Calculated properties

[HSE06 at r2SCAN's lattice] rhombohedral perovskite LaAlO₃, H interstitial, Ci configuration in charge state -1: ⟨d(H–La)⟩ (defect H, 2 neighbors, 80-site cell, 1 k-point) = 1.939 angstrom